{"formula": "Ga3AlP2As2", "sg": "P3m1", "case": "neutral P-on-Ga antisite (next to 4 As), 32-atom cell, from the pure elements", "xc": "PBEsol", "remark": "doubtful", "formation enthalpy [eV]": 2.2}
{"formula": "NiSi3P4", "sg": "I-42m", "case": "neutral F interstitial (F_i), 32-atom supercell, referenced to the pure elements", "xc": "PBEsol", "formation enthalpy [eV]": -0.8}
{"formula": "scandium rhodium boride (ScRh3B)", "sg": "Pm-3m", "case": "neutral antisite Sc on the Rh sublattice (ScRh), 40-atom supercell, referenced to the pure elements", "xc": "LDA", "remark": "doubtful: it includes the strain energy of another functional's geometry", "formation enthalpy [eV]": -0.2}
{"formula": "alpha-SnSe", "case": "neutral Se vacancy defect (VSe), Se-rich limit, 32-atom supercell", "xc": "r2SCAN+rVV10", "remark": "doubtful: it includes the strain energy of another functional's geometry", "formation enthalpy [eV]": 2.6}